Relaxed structures from a DFT study of these cases:
- interstitial B in Nb4N3 (I4/mmm)
- a neutral N vacancy in Nb4N3 (I4/mmm); the lowest of the inequivalent N sites
- B trapped at a vacancy of N in Nb4N3 (I4/mmm); the lowest of the inequivalent N sites, B next to 6 Nb
- a neutral Nb vacancy in Nb4N3 (I4/mmm); the lowest of the inequivalent Nb sites
- B trapped at a vacancy of Nb in Nb4N3 (I4/mmm); the lowest of the inequivalent Nb sites
- B migration by the interstitial mechanism in Nb4N3 (I4/mmm); on the way B takes a site of N and pushes that atom out

They can include metastable forms, forms that only their symmetry keeps from distorting, and reference structures, such as a clean host or a free molecule. Many lattices were held, and may come from another functional. Learned potentials proposed many of the starting structures, and made any amorphous part.

A perfect crystal (Nb4N3), loosely relaxed in PBEsol with the lattice free:
{"group": "I4/mmm", "cell": {"a": 4.359, "c": 8.576}, "sites": [["N", "2a", 0, 0, 0], ["N", "4d", 0, 0.5, 0.25], ["Nb", "4c", 0, 0.5, 0], ["Nb", "4e", 0, 0, 0.2527]]}

A perfect crystal (Nb4N3), loosely relaxed in RPBE with the lattice free:
{"group": "I4/mmm", "cell": {"a": 4.42, "c": 8.683}, "sites": [["N", "2a", 0, 0, 0], ["N", "4d", 0, 0.5, 0.25], ["Nb", "4c", 0, 0.5, 0], ["Nb", "4e", 0, 0, 0.2544]]}

A perfect crystal (Nb4N3), loosely relaxed in r2SCAN+rVV10 with the lattice free:
{"group": "I4/mmm", "cell": {"a": 4.387, "c": 8.597}, "sites": [["N", "2a", 0, 0, 0], ["N", "4d", 0, 0.5, 0.25], ["Nb", "4c", 0, 0.5, 0], ["Nb", "4e", 0, 0, 0.2592]]}

A perfect crystal (Nb4N3), loosely relaxed in r2SCAN with the lattice free:
{"group": "I4/mmm", "cell": {"a": 4.428, "c": 8.676}, "sites": [["N", "2a", 0, 0, 0], ["N", "4d", 0, 0.5, 0.25], ["Nb", "4c", 0, 0.5, 0], ["Nb", "4e", 0, 0, 0.2613]]}

A supercell (1 B, 48 N and 64 Nb atoms), relaxed in r2SCAN:
113
Lattice="0 8.8561 8.6763 -8.8561 0 8.6763 8.8561 0 8.6763" pbc="T T T"
N 2.21 0.001 2.168
N 0.001 2.21 2.168
Nb -0.001 -0.001 2.275
N -2.214 2.213 4.338
Nb -0.001 2.214 4.338
N 2.214 2.214 4.338
Nb -2.214 0.005 4.355
Nb -4.435 0.006 6.425
Nb 0.007 0.006 6.425
Nb -0.001 4.427 6.401
N 2.218 0.002 6.509
N 0.001 2.216 6.509
N 4.427 2.209 6.509
N -2.214 4.42 6.499
N 2.21 4.428 6.509
Nb -2.214 2.202 6.585
Nb 2.213 2.215 6.582
N -8.853 0.003 8.677
N -4.432 0.004 8.676
Nb -2.214 0.018 8.676
N 0.004 0.004 8.676
N 4.426 0.003 8.677
Nb 6.642 0.033 8.676
Nb -4.425 2.22 8.676
Nb -0.003 2.22 8.676
Nb 4.431 2.208 8.676
N -4.431 4.426 8.676
Nb -2.214 4.395 8.676
N 0.003 4.426 8.677
Nb 2.208 4.431 8.676
N 4.424 4.424 8.676
B -2.215 6.642 8.677
Nb 0.032 6.642 8.676
N 2.218 0.001 10.844
Nb -6.642 2.214 10.771
N -4.429 2.218 10.844
Nb -2.214 2.201 10.767
N 0.001 2.218 10.844
Nb 2.214 2.214 10.771
N 4.427 2.21 10.844
Nb 6.642 2.227 10.767
N -6.638 4.427 10.844
N 2.21 4.427 10.844
Nb 2.227 6.642 10.767
Nb -4.435 0.007 10.928
Nb 0.007 0.007 10.928
N 6.642 0.01 10.853
N -2.214 4.418 10.853
Nb 4.421 4.421 10.928
Nb -2.215 6.642 10.86
N 0.009 6.642 10.853
Nb -4.427 4.429 10.952
Nb -0.001 4.429 10.951
Nb -2.214 0.005 12.997
Nb -4.427 2.214 13.014
N -2.214 2.214 13.014
Nb -0.001 2.214 13.015
N 2.214 2.213 13.015
Nb 4.429 2.214 13.014
Nb -6.642 4.428 13.014
Nb -2.214 4.422 13.031
Nb 2.214 4.428 13.015
Nb 6.642 4.422 12.998
N -6.642 6.642 13.015
Nb -4.434 6.642 13.031
Nb 0.005 6.642 13.031
N 2.214 6.642 13.014
Nb 4.423 6.642 12.998
Nb 2.214 8.855 13.015
N -2.214 6.642 13.093
Nb -4.435 4.42 15.101
Nb 0.007 4.419 15.101
Nb 4.429 4.427 15.077
Nb 4.429 8.853 15.077
N -2.214 0.012 15.176
N 2.21 0.002 15.185
N 0.001 2.209 15.185
N 4.427 2.216 15.185
N -2.214 4.433 15.192
N 2.218 4.428 15.185
N -8.847 6.64 15.176
N -4.424 6.641 15.192
N -0.005 6.641 15.192
N 4.418 6.64 15.176
Nb 6.641 6.645 15.17
N -2.214 8.853 15.192
Nb -2.214 2.228 15.262
Nb 2.214 2.215 15.258
Nb -6.63 6.643 15.262
Nb -2.214 6.643 15.299
Nb 2.201 6.643 15.262
Nb -0.003 2.208 17.353
Nb -2.214 4.41 17.353
N 0.004 4.424 17.353
Nb 2.22 4.431 17.353
Nb -4.446 6.642 17.353
Nb 0.018 6.642 17.353
Nb 4.395 6.642 17.352
Nb -6.648 8.853 17.353
Nb 2.22 8.853 17.353
Nb -2.214 6.642 19.406
Nb 2.201 6.642 19.444
N -2.214 4.432 19.513
N -4.424 6.642 19.513
N -0.005 6.642 19.513
N 4.417 6.642 19.529
N -2.214 8.852 19.513
Nb 0.007 4.421 19.604
Nb 4.429 8.855 19.628
N -2.214 6.641 21.612
Nb 0.005 6.642 21.674
Nb 2.214 8.855 21.691
Nb -0.001 8.853 23.754

A supercell (47 N and 64 Nb atoms), relaxed in r2SCAN:
111
Lattice="0 8.8561 8.6763 -8.8561 0 8.6763 8.8561 0 8.6763" pbc="T T T"
Nb 0 0.048 2.228
Nb -0.001 2.213 4.247
Nb -2.209 0.005 4.327
Nb 2.209 0.005 4.328
Nb 0 0.008 6.394
Nb -0.001 4.418 6.394
N -4.425 2.213 6.515
N -0.001 2.213 6.477
N 4.423 2.213 6.516
Nb -2.19 2.213 6.594
Nb 2.188 2.213 6.593
Nb -6.648 0.004 8.688
Nb -2.212 0.003 8.668
N -0.001 0.001 8.668
Nb 2.211 0.003 8.668
Nb 6.647 0.003 8.69
Nb -4.443 2.213 8.681
Nb -0.002 2.213 8.703
Nb 4.44 2.213 8.68
Nb -2.213 4.422 8.668
N -0.001 4.425 8.668
Nb 2.211 4.423 8.668
Nb -0.001 6.646 8.665
N -0.001 8.842 8.668
N -2.206 0.009 10.848
N 2.2 0.007 10.847
Nb -6.694 2.213 10.785
Nb -2.222 2.213 10.754
N 0.003 2.213 10.848
Nb 2.228 2.213 10.755
Nb 6.693 2.213 10.786
N -6.622 4.446 10.846
N -2.206 4.416 10.848
N 2.2 4.418 10.847
N 6.619 4.448 10.846
N -4.429 6.642 10.846
Nb -2.201 6.615 10.763
Nb 2.2 6.617 10.763
N 4.427 6.641 10.846
N 0 6.671 10.824
N -2.237 8.834 10.846
N 2.234 8.835 10.846
Nb -4.403 0.012 10.926
Nb 4.399 0.015 10.924
N -4.458 2.213 10.869
N 4.46 2.213 10.869
Nb -4.403 4.415 10.925
Nb -0.003 4.436 10.933
Nb 4.399 4.412 10.924
Nb -2.212 0.001 13.026
Nb 2.211 0.001 13.024
N -6.629 2.213 13.024
Nb -4.434 2.213 13.028
N -2.212 2.213 13.022
Nb 0 2.213 12.992
N 2.212 2.213 13.022
Nb 4.432 2.213 13.028
N 6.629 2.213 13.024
Nb -6.647 4.422 13.004
Nb -2.211 4.425 13.026
Nb 2.21 4.425 13.024
Nb 6.647 4.421 13.003
N -6.642 6.638 13.016
Nb -4.428 6.641 13.01
N -2.215 6.644 13.016
N 2.214 6.644 13.016
Nb 4.427 6.641 13.01
N 6.641 6.637 13.016
Nb -0.001 6.654 13.012
Nb 0.001 0.022 15.097
Nb -4.428 4.432 15.089
Nb 0.001 4.404 15.098
Nb 4.429 4.432 15.089
Nb -4.426 8.852 15.089
Nb 4.429 8.852 15.089
N -0.001 2.213 15.218
N -6.642 4.427 15.177
N -2.213 4.427 15.193
N 2.214 4.428 15.192
N 6.641 4.427 15.177
N -4.428 6.642 15.185
N 0 6.638 15.177
N 4.428 6.641 15.185
N -6.641 8.854 15.192
N -2.215 8.854 15.176
N 2.215 8.854 15.177
N 6.643 8.854 15.193
Nb -2.207 2.213 15.294
Nb 2.203 2.213 15.294
Nb -6.639 6.642 15.276
Nb -2.219 6.64 15.276
Nb 2.217 6.639 15.276
Nb 6.638 6.642 15.276
N -4.426 4.428 17.35
N 0 4.439 17.345
Nb -0.001 6.636 17.341
N 4.431 8.855 17.35
Nb -0.001 2.213 17.446
Nb -2.209 4.422 17.366
Nb 2.208 4.422 17.365
N 4.424 4.427 17.35
Nb -4.429 6.641 17.359
Nb 4.427 6.641 17.359
N -4.432 8.855 17.35
Nb -2.201 6.666 19.439
Nb 2.2 6.664 19.439
N 0 6.612 19.501
Nb 0 4.379 19.581
Nb -0.003 8.845 19.609
Nb 0 6.627 21.689
N 0 6.644 23.854

A supercell (47 N and 64 Nb atoms), relaxed in r2SCAN:
111
Lattice="0 8.8561 8.6763 -8.8561 0 8.6763 8.8561 0 8.6763" pbc="T T T"
N -2.2 0.001 2.203
N 2.205 0 2.205
N 0 2.199 2.205
Nb -2.222 0 4.371
Nb 2.224 0 4.375
Nb 0 2.223 4.373
Nb -4.437 0 6.425
Nb -0.006 -0.001 6.427
Nb 4.433 0 6.425
Nb -0.001 4.44 6.426
N -2.223 -0.001 6.527
N 2.213 -0.001 6.531
N 0.003 2.221 6.529
Nb -2.214 2.214 6.581
Nb 2.219 2.215 6.582
Nb -6.647 -0.001 8.676
N -4.452 -0.001 8.676
Nb -2.215 0 8.676
N 0 -0.001 8.676
Nb 2.219 -0.001 8.678
N 4.453 0 8.676
Nb -4.448 2.216 8.678
Nb 0.001 2.218 8.677
Nb 4.448 2.218 8.677
N -4.427 4.427 8.676
Nb -2.216 4.447 8.677
Nb 2.219 4.449 8.678
N 4.429 4.428 8.676
N 0.002 4.454 8.676
Nb 0.002 6.649 8.676
Nb -6.66 2.195 10.731
Nb 6.66 2.196 10.733
Nb -2.196 6.659 10.732
Nb 2.195 6.661 10.731
N -2.221 -0.001 10.827
N -4.431 2.215 10.848
Nb -2.21 2.213 10.769
N 0.007 2.221 10.826
Nb 2.222 2.217 10.771
N 4.438 2.213 10.848
N -6.642 4.419 10.848
N -2.214 4.433 10.847
N 2.215 4.436 10.848
N 6.643 4.422 10.848
N -4.417 6.643 10.848
N 4.424 6.64 10.849
Nb -0.006 0.001 10.924
Nb 4.435 0 10.926
Nb -4.429 4.43 10.932
Nb 0.001 4.438 10.926
Nb 4.43 4.426 10.933
N 0 6.655 10.881
Nb 0.004 8.854 10.856
Nb -2.224 -0.001 12.985
Nb 2.222 0 12.982
N -6.647 2.209 13
Nb -4.43 2.207 13.014
N -2.211 2.209 13.027
Nb -0.001 2.222 12.982
N 2.208 2.209 13.03
Nb 4.427 2.207 13.016
N 6.647 2.209 13.002
Nb -6.648 4.427 13.016
Nb -2.208 4.428 13.014
Nb 2.208 4.428 13.015
Nb 6.648 4.428 13.015
N -6.648 6.646 13.029
Nb -4.429 6.647 13.016
N -2.21 6.647 13.001
Nb -0.001 6.631 13.05
N 2.209 6.647 13.001
Nb 4.426 6.648 13.014
N 6.645 6.646 13.027
N 2.202 -0.001 15.15
N -0.002 2.199 15.149
Nb -4.428 4.426 15.095
Nb -0.001 4.415 15.102
Nb 4.429 4.429 15.096
N -2.203 -0.001 15.151
Nb 0.002 0 15.168
N -4.421 2.213 15.182
N 4.422 2.215 15.182
N -6.643 4.435 15.183
N -2.216 4.422 15.182
N 2.214 4.42 15.182
N 6.641 4.433 15.182
N -4.433 6.64 15.183
N 0.003 6.634 15.206
N 4.435 6.642 15.182
Nb -2.199 2.197 15.295
Nb 2.195 2.196 15.298
Nb -2.213 6.641 15.258
Nb 2.218 6.64 15.258
Nb -6.661 6.659 15.297
Nb 6.658 6.658 15.295
Nb 0.001 2.205 17.353
Nb -2.216 4.409 17.353
N 0.001 4.402 17.352
Nb 2.218 4.406 17.353
Nb -4.448 6.639 17.354
Nb 0.001 6.637 17.355
Nb 4.449 6.637 17.353
Nb 6.65 8.855 17.352
Nb -2.211 6.642 19.445
Nb 2.224 6.638 19.447
N 0.007 6.635 19.503
N 2.215 8.855 19.502
Nb 0 4.416 19.602
Nb -4.436 8.855 19.602
Nb -0.001 6.632 21.657
N -0.001 6.656 23.825

A supercell (1 B, 47 N and 64 Nb atoms), relaxed in r2SCAN:
112
Lattice="0 8.8561 8.6763 -8.8561 0 8.6763 8.8561 0 8.6763" pbc="T T T"
Nb 0.001 0.001 2.148
N 0.001 2.216 2.189
Nb -2.228 0 4.356
Nb 2.23 0 4.357
Nb 0.001 2.229 4.356
Nb -4.423 0 6.418
Nb 0.001 0 6.413
Nb 4.426 0 6.418
Nb 0.001 4.424 6.418
N -2.21 0 6.516
N 2.213 0 6.516
N -4.426 2.212 6.506
N 0.001 2.212 6.516
N 4.428 2.213 6.506
N -2.212 4.427 6.506
N 2.213 4.427 6.506
Nb -2.215 2.216 6.59
Nb 2.216 2.216 6.59
B -8.855 0 8.675
Nb -6.606 -0.001 8.675
N -4.399 0 8.676
Nb -2.205 0 8.676
N 0.001 0 8.676
Nb 2.208 0 8.675
N 4.401 0 8.676
Nb 6.609 0 8.675
Nb -4.428 2.219 8.676
Nb 0.001 2.207 8.676
Nb 4.43 2.218 8.675
N -4.427 4.428 8.676
Nb -2.218 4.429 8.676
N 0.001 4.4 8.676
Nb 2.219 4.429 8.676
N 4.429 4.428 8.676
Nb 0.001 6.607 8.676
Nb -6.638 2.216 10.754
N -4.426 2.214 10.845
Nb -2.214 2.214 10.761
N 0.001 2.213 10.835
Nb 2.216 2.214 10.762
N 4.428 2.214 10.845
Nb 6.64 2.216 10.753
N -6.643 4.428 10.845
N -2.212 4.426 10.845
N 2.214 4.426 10.845
Nb -2.216 6.638 10.754
Nb 2.218 6.638 10.753
Nb -4.423 0.001 10.934
Nb 0.001 0.002 10.94
Nb 4.425 0.001 10.934
Nb -4.427 4.429 10.931
Nb 0.001 4.426 10.934
Nb 4.429 4.429 10.931
N 0.001 6.642 10.865
N -2.215 8.855 10.865
N 2.216 8.855 10.865
Nb -2.228 0 12.994
Nb 2.23 0 12.995
N -6.641 2.214 13.011
Nb -4.427 2.204 13.014
N -2.213 2.214 13.016
Nb 0.001 2.23 12.994
N 2.215 2.214 13.016
Nb 4.429 2.204 13.014
N 6.643 2.214 13.011
Nb -6.651 4.428 13.014
Nb -2.203 4.428 13.014
Nb 2.205 4.428 13.014
Nb 6.654 4.428 13.014
N -6.641 6.642 13.016
N -2.213 6.642 13.011
Nb 0.001 6.628 13.033
N 2.215 6.642 13.011
N 6.643 6.642 13.016
Nb -4.427 6.653 13.014
Nb 4.429 6.653 13.014
Nb -4.427 4.428 15.097
Nb 0.001 4.432 15.094
Nb 4.429 4.428 15.097
N -2.214 0 15.162
Nb 0.001 0 15.203
N 2.217 0 15.162
N 0.001 2.216 15.162
N -2.212 4.43 15.182
N 2.213 4.429 15.182
N -4.426 6.643 15.182
N 0.001 6.645 15.192
N 4.428 6.643 15.182
Nb -2.216 2.217 15.274
Nb 2.218 2.217 15.274
Nb -6.638 6.639 15.274
Nb -2.215 6.641 15.267
Nb 2.216 6.641 15.267
Nb 6.64 6.64 15.274
Nb 0.001 2.249 17.352
Nb -2.218 4.427 17.352
Nb 2.22 4.427 17.352
N 0.001 4.456 17.352
Nb -4.429 6.637 17.352
Nb 0.001 6.649 17.352
Nb 4.43 6.637 17.352
Nb -2.214 6.639 19.438
Nb 2.216 6.64 19.438
N -2.212 4.428 19.521
N -4.426 6.644 19.521
N 0.001 6.646 19.511
N 4.428 6.645 19.521
N -2.211 8.855 19.511
N 2.212 8.855 19.511
Nb 0.001 4.433 19.61
Nb 0.001 6.628 21.671
N 0.001 6.641 23.839

A supercell (1 B, 47 N and 64 Nb atoms), relaxed in r2SCAN:
112
Lattice="0 8.8561 8.6763 -8.8561 0 8.6763 8.8561 0 8.6763" pbc="T T T"
Nb 0.004 0.073 2.237
Nb 2.208 0.009 4.323
Nb 0.003 2.214 4.274
N -2.222 2.215 4.422
Nb 0.011 0.003 6.397
Nb 4.424 0.001 6.392
Nb 0.011 4.427 6.397
N -2.209 0.001 6.508
N -4.428 2.215 6.523
N -0.008 2.215 6.488
N -2.209 4.426 6.508
Nb -2.204 2.213 6.621
Nb 2.189 2.213 6.583
Nb -6.65 0.004 8.691
Nb 2.217 0.008 8.667
Nb -4.455 2.214 8.684
Nb 0.016 2.214 8.693
Nb 4.4 2.213 8.68
B 6.651 2.214 8.692
Nb -2.21 4.444 8.667
N 0.004 4.429 8.668
Nb 2.217 4.42 8.667
Nb 0.001 6.651 8.67
Nb -2.22 2.213 10.728
N -2.202 0.017 10.835
N 2.207 0.014 10.843
Nb -6.675 2.214 10.801
N -0.004 2.215 10.835
Nb 2.208 2.213 10.765
N -2.202 4.41 10.835
N 2.207 4.413 10.843
N -4.429 6.644 10.847
Nb -2.2 6.604 10.772
Nb 2.202 6.608 10.775
N 4.427 6.644 10.847
N 0.001 6.69 10.825
N 2.235 8.829 10.846
Nb -4.407 0.006 10.918
Nb 4.404 0.007 10.94
N -4.448 2.216 10.856
N 4.442 2.216 10.866
Nb 6.672 2.214 10.888
Nb -4.407 4.425 10.918
Nb 0.008 4.448 10.931
Nb 4.405 4.425 10.941
N 6.625 4.456 10.856
N -2.231 8.827 10.856
N -2.212 2.215 12.94
Nb 2.212 0.001 13.025
N -6.627 2.215 13.024
Nb -4.435 2.215 13.005
Nb 0.009 2.214 12.978
N 2.216 2.215 13.017
Nb 4.427 2.214 13.035
Nb -6.648 4.42 13
Nb -2.209 4.435 13.005
Nb 2.212 4.429 13.025
Nb 6.645 4.431 13.019
N -6.641 6.637 13.014
Nb -4.427 6.643 13.012
N -2.213 6.648 13.014
N 2.215 6.649 13.014
Nb 4.429 6.642 13.012
N 6.643 6.637 13.014
Nb 0.002 6.655 13.008
Nb -2.211 8.854 13.019
Nb -0.001 0.019 15.073
Nb -4.432 4.429 15.068
Nb -0.001 4.411 15.073
Nb 4.43 4.436 15.09
Nb -4.426 8.85 15.09
N -4.427 2.215 15.18
Nb -2.178 2.212 15.184
N 0.015 2.215 15.219
N -6.638 4.429 15.176
N -2.217 4.434 15.184
N 2.215 4.429 15.196
N -4.427 6.64 15.188
N 0.003 6.639 15.18
N 4.429 6.646 15.187
N 6.639 8.848 15.185
N -6.642 8.854 15.196
N 2.218 8.854 15.176
Nb 2.214 2.213 15.272
Nb -6.639 6.643 15.262
Nb -2.215 6.648 15.266
Nb 2.216 6.64 15.262
Nb 6.641 6.635 15.267
N -4.429 4.43 17.348
N 0.003 4.442 17.338
N 4.423 4.433 17.347
Nb 0.001 6.632 17.346
N -8.853 8.842 17.338
Nb -2.21 8.841 17.343
N -4.434 8.851 17.347
N 0.004 8.854 17.344
N 4.427 8.853 17.347
Nb 0.042 2.214 17.438
Nb -2.208 4.446 17.368
Nb 2.207 4.424 17.367
Nb -4.425 6.635 17.358
Nb 4.431 6.649 17.358
Nb 6.648 8.839 17.369
Nb -2.2 6.679 19.448
N 2.234 4.454 19.522
N 0.001 6.596 19.501
Nb 2.202 6.675 19.451
Nb 0.003 4.356 19.59
Nb 0.008 8.838 19.607
Nb 0.002 6.63 21.685
Nb -2.208 8.851 21.682
N 0.003 6.647 23.856

A supercell (1 B, 47 N and 64 Nb atoms), relaxed in r2SCAN:
112
Lattice="0 8.8561 8.6763 -8.8561 0 8.6763 8.8561 0 8.6763" pbc="T T T"
N 2.209 0 2.199
N 0.002 2.201 2.201
N 2.211 2.21 4.333
Nb 2.223 -0.001 4.37
N -2.209 2.209 4.407
Nb 0.007 2.221 4.38
Nb 0.006 4.436 6.429
N -2.217 -0.001 6.53
N -4.432 2.216 6.515
N 0 2.218 6.53
N 4.423 2.211 6.498
N -2.215 4.431 6.515
Nb -2.214 2.214 6.611
Nb 2.21 2.216 6.58
Nb 2.221 0 8.676
Nb -4.467 2.215 8.676
Nb 0.019 2.217 8.676
Nb 4.411 2.21 8.676
B 6.648 2.208 8.676
Nb 2.221 4.447 8.676
N 4.427 4.428 8.676
Nb -2.215 4.467 8.676
N 0.003 4.46 8.676
Nb 0.003 6.662 8.676
Nb -2.215 2.214 10.741
Nb 2.191 6.665 10.745
N -2.217 0 10.821
Nb -6.647 2.194 10.757
N -4.432 2.215 10.836
N 0 2.217 10.821
Nb 2.21 2.217 10.771
Nb 6.646 2.21 10.849
N -6.647 4.417 10.845
N -2.215 4.431 10.836
N 2.218 4.439 10.846
N -4.417 6.647 10.845
Nb -2.194 6.647 10.757
N 4.416 6.637 10.847
N 4.423 2.209 10.854
Nb -4.438 4.438 10.924
Nb 0.006 4.436 10.922
Nb 4.434 4.422 10.947
N 6.647 4.433 10.854
N 0 6.647 10.876
Nb 0.009 8.846 10.87
N -2.202 8.854 10.878
N -2.209 2.209 12.945
Nb -4.434 2.209 12.995
Nb 0.007 2.221 12.972
N 2.211 2.21 13.019
Nb 4.422 2.209 13.033
Nb -6.648 4.427 13.014
Nb -2.209 4.434 12.995
Nb 2.208 4.427 13.013
Nb 6.647 4.434 13.033
N -6.646 6.646 13.026
Nb -4.427 6.647 13.014
N -2.21 6.646 13.009
Nb 0.001 6.634 13.047
N 2.21 6.646 13.002
Nb 4.429 6.647 13.014
Nb -2.221 8.849 13.056
N 0.001 2.201 15.15
Nb -4.422 4.423 15.081
Nb 0.002 4.425 15.085
Nb 4.418 4.439 15.104
Nb -4.435 8.851 15.105
Nb 0.003 8.854 15.107
Nb 4.432 8.855 15.085
N 2.209 -0.001 15.152
Nb -2.211 2.209 15.179
N -6.637 4.439 15.181
N -2.209 4.432 15.174
N 2.209 4.416 15.183
N -4.44 6.638 15.181
N 0.004 6.64 15.202
Nb 2.223 6.632 15.25
N 4.439 6.648 15.183
N 2.218 8.85 15.202
Nb 2.209 2.194 15.271
Nb -2.218 6.645 15.257
Nb 6.662 6.647 15.271
Nb -6.666 6.665 15.283
Nb 0.034 2.176 17.352
Nb -2.211 4.444 17.352
N 0.002 4.399 17.352
Nb 2.206 4.396 17.352
N 4.424 4.432 17.352
Nb -4.447 6.634 17.352
Nb -0.001 6.634 17.352
Nb 4.46 6.65 17.352
Nb -2.218 8.836 17.352
Nb 6.68 8.822 17.352
Nb -6.663 8.853 17.352
N -4.46 8.853 17.352
N 0.004 8.852 17.352
N 4.457 8.853 17.352
Nb -2.217 6.646 19.447
N 0.005 6.639 19.502
Nb 2.223 6.632 19.455
N 2.217 8.851 19.502
Nb 0.002 4.424 19.62
Nb -4.436 8.85 19.599
Nb 0.002 8.854 19.597
Nb 4.432 8.854 19.62
Nb -2.222 8.849 21.648
N -2.21 6.645 21.695
Nb 0.001 6.633 21.657
Nb 2.222 8.855 21.657
N 0 6.647 23.829
Nb 0.01 8.846 23.835
N -2.201 8.854 23.826

A supercell (48 N and 63 Nb atoms), relaxed in r2SCAN:
111
Lattice="0 8.8561 8.6763 -8.8561 0 8.6763 8.8561 0 8.6763" pbc="T T T"
N -0.025 2.188 2.196
N -2.235 2.185 4.346
N 2.184 2.186 4.346
Nb -0.025 2.226 4.376
Nb -0.025 4.461 6.446
N -4.424 2.187 6.514
N -0.025 2.211 6.523
N 4.373 2.187 6.514
N -2.237 4.376 6.514
N 2.187 4.376 6.514
Nb -2.178 2.13 6.593
Nb 2.127 2.13 6.593
Nb -0.025 2.143 8.65
Nb -4.46 2.184 8.684
Nb 4.41 2.184 8.684
N -4.453 4.405 8.708
Nb -2.232 4.412 8.684
N -0.025 4.399 8.697
Nb 2.182 4.411 8.684
N 4.403 4.405 8.707
Nb -0.025 6.62 8.693
N -0.025 8.833 8.714
Nb -6.672 2.186 10.752
Nb -2.238 2.19 10.785
N -0.025 2.185 10.83
Nb 2.188 2.19 10.786
Nb 6.622 2.186 10.752
Nb -2.234 6.624 10.753
Nb 2.184 6.624 10.752
N -4.453 2.189 10.854
N 4.403 2.189 10.854
N -6.668 4.405 10.854
N -2.239 4.404 10.854
N 2.188 4.404 10.854
N 6.617 4.405 10.854
N -4.454 6.619 10.854
N -0.025 6.62 10.873
N 4.403 6.619 10.854
N -2.238 8.833 10.873
N 2.187 8.833 10.873
Nb -4.454 4.404 10.96
Nb -0.026 4.4 10.967
Nb 4.402 4.404 10.96
Nb -0.025 8.832 10.999
Nb -4.461 2.164 13.025
N -2.243 2.194 13.036
Nb -0.025 2.2 13.018
N 2.193 2.194 13.036
Nb 4.41 2.165 13.025
Nb -6.692 4.397 13.025
Nb -2.214 4.412 13.025
Nb 2.163 4.412 13.025
Nb 6.641 4.397 13.025
N -6.663 6.614 13.036
Nb -4.446 6.644 13.025
N -2.235 6.623 13.023
N 2.184 6.623 13.023
Nb 4.395 6.643 13.025
N 6.613 6.614 13.036
Nb -0.025 6.582 13.053
Nb -2.275 8.832 13.053
Nb 2.225 8.832 13.053
Nb -0.025 4.345 15.122
Nb -4.454 4.404 15.144
Nb 4.403 4.404 15.144
Nb -4.511 8.831 15.122
Nb 4.461 8.831 15.122
N -0.025 2.154 15.189
N -2.237 4.435 15.19
N 2.187 4.435 15.19
N -4.424 6.62 15.19
N -0.025 6.596 15.199
N 4.373 6.62 15.19
N 8.831 6.654 15.19
N -2.261 8.834 15.199
N 2.211 8.833 15.199
N 6.653 8.834 15.19
Nb -2.256 2.208 15.281
Nb 2.206 2.209 15.281
Nb -6.65 6.603 15.281
Nb 6.6 6.603 15.281
Nb -2.178 6.681 15.27
Nb 2.128 6.681 15.27
Nb -0.025 6.666 17.326
Nb -2.192 8.833 17.327
Nb 2.141 8.833 17.326
Nb -0.025 2.191 17.369
Nb -2.232 4.399 17.36
N -0.025 4.412 17.374
Nb 2.182 4.399 17.36
Nb -4.459 6.626 17.36
Nb 4.409 6.626 17.36
Nb -6.668 8.833 17.369
N -4.447 8.833 17.373
N 4.397 8.833 17.374
Nb 6.617 8.833 17.369
N -0.025 8.833 17.456
Nb -2.238 6.62 19.462
N -0.025 6.623 19.507
Nb 2.188 6.62 19.462
N -2.235 8.833 19.507
N 2.184 8.833 19.507
Nb -0.026 4.407 19.644
Nb -4.45 8.832 19.643
Nb 4.399 8.832 19.644
Nb -0.025 8.832 19.676
Nb -0.025 6.609 21.695
Nb -2.249 8.832 21.695
Nb 2.198 8.832 21.695
Nb -0.026 8.832 23.824
N 2.153 8.834 23.866
